{"compound": "Mn1 N3 Sr3", "space_group": "Cmcm, orthorhombic", "system": "point defect Cd_Mn, substitution level 1/4", "method": "AM05", "net spin magnetisation per cell [μB]": 2.951, "maximum local spin moment [μB]": 1.359}
{"compound": "Sr5SSe4", "space_group": "I4/mmm", "system": "neutral Sr vacancy (next to 4 S and 2 Se), 30-atom cell", "method": "r2SCAN meta-GGA", "remark": "doubtful: the moment doesn't fit the electron count, so bands are partly filled on this k-mesh", "net spin magnetisation per cell [μB]": 1.539, "maximum local spin moment [μB]": 0.720}
{"compound": "Ca3 Mg1 O4", "space_group": "Pmmm, orthorhombic", "system": "point defect Au_Mg, substitution level 1/4", "method": "r2SCAN meta-GGA", "net spin magnetisation per cell [μB]": 1, "maximum local spin moment [μB]": 0.472}
{"compound": "Al3 Ga1 In2 Sb6", "space_group": "Pmm2, orthorhombic", "system": "neutral point defect V_In, 48 atoms/cell", "method": "DFT (PBEsol)", "remark": "doubtful", "net spin magnetisation per cell [μB]": 0.343, "maximum local spin moment [μB]": 0.050}
{"compound": "Mn2 N1 Pd1", "space_group": "C2/m, monoclinic", "system": "point defect O_N, substitution level 1/8", "method": "HSE12s", "net spin magnetisation per cell [μB]": 0.700, "maximum local spin moment [μB]": 3.998}
{"compound": "two-layer pseudowollastonite (CaSiO3)", "space_group": "C2/c", "system": "In substituting for Ca (site 2 of 2), 1 in 6", "method": "AM05", "net spin magnetisation per cell [μB]": 0.999, "maximum local spin moment [μB]": 0.444}
{"compound": "Au3 C6 K1 N6 Ni1", "space_group": "P312, trigonal", "system": "neutral point defect N_C, 34 atoms/cell", "method": "r2SCAN meta-GGA", "net spin magnetisation per cell [μB]": 3, "maximum local spin moment [μB]": 1.704}
{"compound": "Cd1 Se4 Zn3", "space_group": "P-4m2, tetragonal", "system": "point defect Sb_Se (next to 4 Zn), substitution level 1/16", "method": "vdW-DF2", "remark": "doubtful: the k-mesh, or the interpolation on it, may be too coarse", "net spin magnetisation per cell [μB]": 0.339, "maximum local spin moment [μB]": 0.069}
{"compound": "Al2 B1 In1 P4", "space_group": "Pm, monoclinic", "system": "point defect Sn_P (site 4 of 4), substitution level 1/16", "method": "r2SCAN+rVV10", "remark": "doubtful", "net spin magnetisation per cell [μB]": 0.497, "maximum local spin moment [μB]": 0.078}
{"compound": "Bi2 O9 Si3", "space_group": "P63/m, hexagonal", "system": "point defect Rh_Si, substitution level 1/6", "method": "r2SCAN meta-GGA", "net spin magnetisation per cell [μB]": 1, "maximum local spin moment [μB]": 0.489}
{"compound": "zinc-blende ZnTe", "system": "point defect Pt_Zn, substitution level 1/16", "method": "DFT (PBEsol)", "remark": "doubtful", "net spin magnetisation per cell [μB]": 0.187, "maximum local spin moment [μB]": 0.049}
{"compound": "sillimanite (Al2SiO5)", "space_group": "Pnma", "system": "Fe substituting for Si, 1 in 4", "method": "r2SCAN+rVV10", "net spin magnetisation per cell [μB]": 4, "maximum local spin moment [μB]": 2.972}